Formula & Space group & System & Functional & Remark & Result \\
\hline
monoclinic hafnium oxide & - & As atom occupying an O lattice site, threefold O site, charge +1, As relaxed off the site, like an interstitial beside a vacancy, no free-carrier scattering, 1e20 defects/cm³ & HSE06 (partly with r2SCAN force constants) + T-matrix and Boltzmann transport & the same calculation in r2SCAN missed its lab check on dopants that give free carriers; the defect's scattering is probably a little low; the host's anharmonic force constants fit less well than usual & mean phonon-defect scattering rate from the force-constant change alone (1.5 THz) 14 ns⁻¹; mean phonon-defect scattering rate from the force-constant change alone (2 THz) 60 ns⁻¹; mean phonon-defect scattering rate from the force-constant change alone (3 THz) 83 ns⁻¹; mean phonon-defect scattering rate from the force-constant change alone (4 THz) 93 ns⁻¹; mean phonon-defect scattering rate from the force-constant change alone (6 THz) 140 ns⁻¹; mean phonon-defect scattering rate from the force-constant change alone (8 THz) 130 ns⁻¹ \\
cubic AlSb (aluminum antimonide) & F$\bar{4}$3m & H atom occupying a Sb lattice site, neutral, H relaxed off the site, like an interstitial beside a vacancy, 1e20 defects/cm³ & r2SCAN + T-matrix and Boltzmann transport & this method missed its lab check; rough, as an atom is too loosely held to be harmonic & mean phonon-defect scattering rate from the force-constant change alone (0.5 THz) 2.7 ns⁻¹; mean phonon-defect scattering rate from the force-constant change alone (1 THz) 22 ns⁻¹; mean phonon-defect scattering rate from the force-constant change alone (1.5 THz) 62 ns⁻¹; mean phonon-defect scattering rate from the force-constant change alone (2 THz) 79 ns⁻¹; mean phonon-defect scattering rate from the force-constant change alone (3 THz) 84 ns⁻¹ \\
cubic zinc telluride & - & P atom occupying a Zn lattice site, charge +1, no free-carrier scattering, 1e20 defects/cm³ & r2SCAN + T-matrix and Boltzmann transport & this method missed its lab check on dopants that give free carriers; the defect's scattering is probably a little low & mean phonon-defect scattering rate from the force-constant change alone (0.5 THz) 1.5 ns⁻¹; mean phonon-defect scattering rate from the force-constant change alone (1 THz) 110 ns⁻¹; mean phonon-defect scattering rate from the force-constant change alone (1.5 THz) 65 ns⁻¹; mean phonon-defect scattering rate from the force-constant change alone (2 THz) 37 ns⁻¹ \\
silicon-I & - & substitutional Ba dopant, charge +1, 1 unpaired electron, Ba relaxed off the site, no free-carrier scattering, 1e20 defects/cm³ & r2SCAN + T-matrix and Boltzmann transport & this method missed its lab check on dopants that give free carriers; leaves out scattering by the defect's spin or reorientation; rough, as an atom is too loosely held to be harmonic & mean phonon-defect scattering rate from the force-constant change alone (1 THz) 47 ns⁻¹; mean phonon-defect scattering rate from the force-constant change alone (1.5 THz) 8.2 ns⁻¹; mean phonon-defect scattering rate from the force-constant change alone (2 THz) 150 ns⁻¹; mean phonon-defect scattering rate from the force-constant change alone (3 THz) 160 ns⁻¹; mean phonon-defect scattering rate from the force-constant change alone (4 THz) 210 ns⁻¹; mean phonon-defect scattering rate from the force-constant change alone (6 THz) 170 ns⁻¹ \\
bixbyite In2O3 & Ia-3 & Mn on In's site, C2-symmetric In site, charge +1, 3 unpaired electrons, no free-carrier scattering, 1e20 defects/cm³ & HSE06 (partly with r2SCAN force constants) + T-matrix and Boltzmann transport & the same calculation in r2SCAN missed its lab check on dopants that give free carriers; the defect's scattering is probably a little low; leaves out scattering by the defect's spin or reorientation & mean phonon-defect scattering rate from the force-constant change alone (0.5 THz) 0.012 ns⁻¹; mean phonon-defect scattering rate from the force-constant change alone (1 THz) 0.20 ns⁻¹; mean phonon-defect scattering rate from the force-constant change alone (1.5 THz) 1.1 ns⁻¹; mean phonon-defect scattering rate from the force-constant change alone (2 THz) 3.9 ns⁻¹; mean phonon-defect scattering rate from the force-constant change alone (3 THz) 38 ns⁻¹; mean phonon-defect scattering rate from the force-constant change alone (4 THz) 44 ns⁻¹ \\
zinc-blende InAs & F-43m & Cr on In's site, charge +1, 2 unpaired electrons, no free-carrier scattering, 1e20 defects/cm³ & HSE06 (partly with r2SCAN force constants) + T-matrix and Boltzmann transport & the same calculation in r2SCAN missed its lab check on dopants that give free carriers; the defect's scattering is probably a little low; leaves out scattering by the defect's spin or reorientation & mean phonon-defect scattering rate from the force-constant change alone (0.5 THz) 0.10 ns⁻¹; mean phonon-defect scattering rate from the force-constant change alone (1 THz) 2.8 ns⁻¹; mean phonon-defect scattering rate from the force-constant change alone (1.5 THz) 23 ns⁻¹; mean phonon-defect scattering rate from the force-constant change alone (2 THz) 43 ns⁻¹ \\
diamond (carbon) & - & interstitial F atom, charge -1, no free-carrier scattering, 1e20 defects/cm³ & r2SCAN + T-matrix and Boltzmann transport & this method missed its lab check on dopants that give free carriers; rough, as an atom is too loosely held to be harmonic & mean phonon-defect scattering rate from the force-constant change alone (4 THz) 1.3 ns⁻¹; mean phonon-defect scattering rate from the force-constant change alone (6 THz) 60 ns⁻¹; mean phonon-defect scattering rate from the force-constant change alone (8 THz) 170 ns⁻¹; mean phonon-defect scattering rate from the force-constant change alone (12 THz) 51 ns⁻¹; mean phonon-defect scattering rate from the force-constant change alone (16 THz) 92 ns⁻¹; mean phonon-defect scattering rate from the force-constant change alone (24 THz) 120 ns⁻¹ \\
zinc-blende GaAs & F-43m & Hf on Ga's site, neutral, 1 unpaired electron, 1e20 defects/cm³ & r2SCAN + T-matrix and Boltzmann transport & this method missed its lab check; leaves out scattering by the defect's spin or reorientation; the force constants are rough; sensitive to a small gap between the defect's levels & mean phonon-defect scattering rate from the force-constant change alone (0.5 THz) 0.12 ns⁻¹; mean phonon-defect scattering rate from the force-constant change alone (1 THz) 2.2 ns⁻¹; mean phonon-defect scattering rate from the force-constant change alone (1.5 THz) 14 ns⁻¹; mean phonon-defect scattering rate from the force-constant change alone (2 THz) 73 ns⁻¹; mean phonon-defect scattering rate from the force-constant change alone (3 THz) 48 ns⁻¹; mean phonon-defect scattering rate from the force-constant change alone (4 THz) 3.7 ns⁻¹ \\
bromellite (beryllium oxide) & - & interstitial N atom, charge -1, no free-carrier scattering, 1e20 defects/cm³ & r2SCAN + T-matrix and Boltzmann transport & this method missed its lab check on dopants that give free carriers; the defect's scattering is probably a little low & mean phonon-defect scattering rate from the force-constant change alone (3 THz) 2.6 ns⁻¹; mean phonon-defect scattering rate from the force-constant change alone (4 THz) 9.8 ns⁻¹; mean phonon-defect scattering rate from the force-constant change alone (6 THz) 160 ns⁻¹; mean phonon-defect scattering rate from the force-constant change alone (8 THz) 160 ns⁻¹; mean phonon-defect scattering rate from the force-constant change alone (12 THz) 130 ns⁻¹; mean phonon-defect scattering rate from the force-constant change alone (16 THz) 140 ns⁻¹ \\
wurtzite gallium nitride & - & Si atom occupying a N lattice site, neutral, 1 unpaired electron, 1e20 defects/cm³ & r2SCAN + T-matrix and Boltzmann transport & this method missed its lab check; leaves out scattering by the defect's spin or reorientation; the change in the bonds probably reaches beyond the atoms calculated & mean phonon-defect scattering rate from the force-constant change alone (1 THz) 0.84 ns⁻¹; mean phonon-defect scattering rate from the force-constant change alone (1.5 THz) 5.2 ns⁻¹; mean phonon-defect scattering rate from the force-constant change alone (2 THz) 22 ns⁻¹; mean phonon-defect scattering rate from the force-constant change alone (3 THz) 130 ns⁻¹; mean phonon-defect scattering rate from the force-constant change alone (4 THz) 160 ns⁻¹; mean phonon-defect scattering rate from the force-constant change alone (6 THz) 80 ns⁻¹ \\
beta-gallium oxide & - & Ce atom occupying a Ga lattice site, octahedral Ga site, charge +1, no free-carrier scattering, 1e20 defects/cm³ & HSE06 (partly with r2SCAN force constants) + T-matrix and Boltzmann transport & the same calculation in r2SCAN missed its lab check on dopants that give free carriers; the defect's scattering is probably a little low; the longest shear waves are probably too slow & mean phonon-defect scattering rate from the force-constant change alone (1 THz) 0.48 ns⁻¹ \\
zinc-blende InP & F-43m & Cl on P's site, neutral, Cl relaxed off the site, like an interstitial beside a vacancy, 1e20 defects/cm³ & HSE06 (partly with r2SCAN force constants) + T-matrix and Boltzmann transport & the same calculation in r2SCAN missed its lab check; rough, as an atom is too loosely held to be harmonic & mean phonon-defect scattering rate from the force-constant change alone (0.5 THz) 0.94 ns⁻¹; mean phonon-defect scattering rate from the force-constant change alone (1 THz) 78 ns⁻¹; mean phonon-defect scattering rate from the force-constant change alone (1.5 THz) 150 ns⁻¹; mean phonon-defect scattering rate from the force-constant change alone (2 THz) 69 ns⁻¹; mean phonon-defect scattering rate from the force-constant change alone (3 THz) 65 ns⁻¹ \\
3C-SiC & F-43m & Cu on Si's site, charge -1, 2 unpaired electrons, no free-carrier scattering, 1e20 defects/cm³ & HSE06 (partly with r2SCAN force constants) + T-matrix and Boltzmann transport & the same calculation in r2SCAN missed its lab check on dopants that give free carriers; the defect's scattering is probably a little low; leaves out scattering by the defect's spin or reorientation; rough, as its electronic state depends on the k-points & mean phonon-defect scattering rate from the force-constant change alone (2 THz) 7.3 ns⁻¹; mean phonon-defect scattering rate from the force-constant change alone (3 THz) 86 ns⁻¹; mean phonon-defect scattering rate from the force-constant change alone (4 THz) 570 ns⁻¹; mean phonon-defect scattering rate from the force-constant change alone (6 THz) 180 ns⁻¹; mean phonon-defect scattering rate from the force-constant change alone (8 THz) 170 ns⁻¹; mean phonon-defect scattering rate from the force-constant change alone (12 THz) 110 ns⁻¹ \\